crystal & space group & method & ΔHf [eV per atom] \\
\hline
Ti2Al3 & R-3m & DFT-PBEsol & -0.2 \\